Calculations on a free-standing (001) film of 6 cation layers cut from polar orthorhombic (Pca21) Hf0.5Zr0.5O2 (polar axis c, Hf and Zr in alternate planes, with 1 × (O replaced by 2 Cl) on each face per 26 Å² cell, faces named by its polarization as cut) with r2SCAN on r2SCAN+rVV10 geometries (remark: not checked against measurements; the film left that phase as it relaxed, and what it became depends on the search; rough, as the bare film leaves this phase) yield a surface reaction energy for HCl on the bare film, per O swapped for 2 Cl with H$_2$O eliminated (negative if downhill) of -0.661 eV.
With LDA on r2SCAN+rVV10 geometries, we obtain for a free-standing (001) film of 6 cation layers cut from polar orthorhombic (Pca21) HfO2 (polar axis c, with 1 H2O taken up on each face per 26 Å² cell, faces named by its polarization as cut) (remark: the same calculation in r2SCAN+rVV10 missed its lab check; the film left that phase as it relaxed, and what it became depends on the search; rough, as the bare film leaves this phase) a ΔE per adsorbed H$_2$O with respect to the clean film (negative when adsorption is favored) of -2.285 eV.
Calculations on a vacuum-separated ZrO$_2$ (100) slab containing 6 cation planes and constructed from the antipolar orthorhombic structure (space group Pbca) (top and bottom surfaces each with 1 HF added per 27 Å², Miller indices of the 10.1 × 5.3 × 5.1 Å cell) with PBEsol on r2SCAN+rVV10 geometries (remark: not checked against measurements; the bare film is only metastable) yield a ΔE per adsorbed HF with respect to the clean film (negative when adsorption is favored) of -2.145 eV.